First-principles data

| Crystal | Space group | Case | Functional | Remark | Result | lab value |
|---|---|---|---|---|---|---|
| δ-AlO(OH) | Pmn21 | - | GW (G0W0 from r²SCAN) | - | computed band gap 9.39 eV | - |
| CuHg2AlS4 | I-4 | - | r²SCAN+rVV10 | - | net magnetic moment 0.00 μB per atom | - |
| CaCu2O4 | I41/a | - | phonons at Γ and the response to a field (r²SCAN+U) | - | static permittivity, as AMSET was given it 11.4; polar phonon's effective energy 49 meV | - |
| CsLa2Ti2NbO10 | P4mm | - | an optimally tuned hybrid (PBE-based) | - | tuned share of exact exchange at short range 25.3 %; spread of the Wannier function that it's tuned on 1.07 Å² | - |
| CaWO4 | I41/a | - | r²SCANh | - | computed least direct gap 5.53 eV; density 6.16 g/cm³; energy above competing phases -138 meV/atom | density 6.1 g/cm³ (scheelite, synthetic) |
| Mn3ZnN | Pm-3m | - | PBEsol | the magnetic order is undecided | largest atomic moment 1.96 μB; magnetisation 0.19 T; size of the spin polarisation at Fermi level 7 %; lead of parallel spins over the best other order -20 meV per magnetic atom | ordered moment 1 μB (cubic, for Mn, 4.2 K, Mn II site) |
| Li2ZrCl6 | P-31m | - | HSE06 | - | computed band gap 4.84 eV | - |
| Be4Te3Se | P-4m2 | - | Boltzmann equation in r²SCAN | - | ratio of the best direction's lattice thermal conductivity to the worst's at 300 K by the Boltzmann equation in r2SCAN 1.46; lattice thermal conductivity in its worst direction at 300 K by the Boltzmann equation in r2SCAN 30.46 W/(m K); mean width of the phonons, as a share of their frequency, in r2SCAN at 300 K 0.4 %; mean lattice thermal conductivity at 300 K by the Boltzmann equation in r2SCAN 39.72 W/(m K) | - |
| MgMnSiO4 | Pnma | - | HSE06 | - | computed band gap 4.53 eV | - |
| MgGeTeO6 | P-31c | - | HSE06 | - | computed least direct gap 5.00 eV; density 5.47 g/cm³; energy above competing phases -10 meV/atom | - |
| BaRh | P63/mmc | - | rev-vdW-DF2 | - | density 5.86 g/cm³; energy above competing phases 19 meV/atom; states at Fermi level 1.51 per eV per atom | - |
| TbBS3 | Pna21 | - | Boltzmann equation in r²SCAN | - | share of the lattice thermal conductivity that is tunnelling between modes at 300 K by the Boltzmann equation in r2SCAN 8.00 %; ratio of the best direction's lattice thermal conductivity to the worst's at 300 K by the Boltzmann equation in r2SCAN 1.27; lattice thermal conductivity in its worst direction at 300 K by the Boltzmann equation in r2SCAN 1.74 W/(m K); mean width of the phonons, as a share of their frequency, at 300 K by the Boltzmann equation in r2SCAN 2.20 %; mean lattice thermal conductivity in r2SCAN at 300 K 2.04 W/(m K) | - |
| Li5Ni3Ti2O10 | P-1 | - | r²SCAN+U with the gap of HSE06, with independent particles | - | film's extinction coefficient k at 248 nm 0.46; film's refractive index n at 248 nm 2.44 | - |
| PbAs2O6 | P-31m | - | r²SCAN, without spin-orbit coupling, over all directions | - | mean electron effective mass 0.39 electron masses | - |
| Zr6ZnSb2 | P-62m | - | r2SCAN | - | bulk modulus 116 GPa | - |
| NaLa5Te8 | I-4 | - | an optimally tuned hybrid with spin-orbit coupling | - | computed band gap 1.60 eV | - |
| BaCoO2 | P3121 | - | r²SCAN+U+rVV10 | without scattering by spins | lattice thermal conductivity along a at 300 K by the Boltzmann equation in r2SCAN+U 2.57 W/(m K); lattice thermal conductivity along b at 300 K by the Boltzmann equation in r2SCAN+U 2.57 W/(m K); lattice thermal conductivity along c at 300 K by the Boltzmann equation in r2SCAN+U 2.89 W/(m K); mean lattice thermal conductivity with one isotope of each element at 300 K by the Boltzmann equation in r2SCAN+U 2.68 W/(m K); lattice thermal conductivity in its best direction at 300 K by the Boltzmann equation in r2SCAN+U 2.89 W/(m K) | - |
| LiSn4S8 | R-3m | - | r²SCAN+rVV10 | - | shear modulus 24 GPa; Young's modulus 59 GPa | - |
| orthorhombic Cr2B | - | - | PBEsol | - | bulk modulus 316 GPa | - |
| Ca2In5Bi | Pbam | - | r2SCAN | - | density 6.69 g/cm³; energy above competing phases 50 meV/atom; cohesive energy 2.73 eV/atom; states at Fermi level 0.43 per eV per atom | - |
| CdZnTe2 | R3m | - | G0W0 from r²SCAN, with spin-orbit coupling where it matters, averaged at 300 K, over all directions | - | mean hole mass by G0W0 0.434 mₑ | - |
| Pr5As4S | I4/m | - | r2SCAN | - | density 6.25 g/cm³; energy above competing phases 0 meV/atom; states at Fermi level 0.20 per eV per atom | - |
| alpha-Hg2MoO4 | - | - | HSE06 | - | computed least direct gap 2.67 eV | - |
| MgCrO4 | Cmcm | temperature: 300, mass of: Mg, mass: 65.4 | Boltzmann equation in r²SCAN, with Mg's mass set to 65.4 | - | mean lattice thermal conductivity at 300 K by the Boltzmann equation in r2SCAN, with one element's mass changed 7.58 W/(m K); lattice thermal conductivity in its best direction at 300 K by the Boltzmann equation in r2SCAN, with one element's mass changed 9.81 W/(m K); lattice thermal conductivity in its worst direction at 300 K by the Boltzmann equation in r2SCAN, with one element's mass changed 6.43 W/(m K); ratio of the best direction's lattice thermal conductivity to the worst's at 300 K by the Boltzmann equation in r2SCAN, with one element's mass changed 1.53; mean lattice thermal conductivity with one isotope of each element at 300 K by the Boltzmann equation in r2SCAN, with one element's mass changed 7.71 W/(m K); mean width of the phonons, as a share of their frequency, at 300 K by the Boltzmann equation in r2SCAN, with one element's mass changed 1.96 % | - |
| CaMnGe | P4/nmm | (001) surface | r2SCAN | - | ionization potential 2.24 eV | - |
| VW | Cmmm | - | the bands' velocities (r²SCAN, with PBEsol's spin-orbit correction) | - | plasma energy in r2SCAN 6.94 eV | - |
| scheelite-type SmAsO4 | - | - | r2SCAN | - | lattice thermal conductivity in its best direction at 300 K by the Boltzmann equation in r2SCAN 9.89 W/(m K) | - |
| LaTe2 | Pma2 | - | r²SCAN, for the best-conducting or the mean polarisation | - | photon energy at which transitions between bands give an ε2 of 1 for the best-conducting or the mean polarisation 0.53 eV | - |
| BiTaO4 | P-1 | - | DD-RSH-CAM with spin-orbit coupling | - | computed excess of the least direct gap over the band gap by DD-RSH-CAM 0.01 eV | - |
| Ba2Cu6P3 | P-6m2 | - | r²SCAN+rVV10 | - | volume 17.9 Å³ per atom | - |
| ZnAl10O16 | R3m | - | HSE06 | - | volume 9.3 Å³ per atom | - |
| CaY2Ge4O12 | Cmme | - | r²SCAN+rVV10 | - | density 4.61 g/cm³; energy above competing phases 39 meV/atom; cohesive energy 5.88 eV/atom | - |